First-principles data

rev-vdW-DF2 predicts that the elementary step CHCHCHCHCH* + * → CHCHCH* + C2H2* on Al-terminated NiAl(100) (remark: not checked against measurements) has a reaction energy (each species adsorbed separately) of -0.72 eV.